First-principles data

* TiW3S7Te in P3m1: r2SCAN+D3(BJ) cell volume per atom 19.0 A^3/atom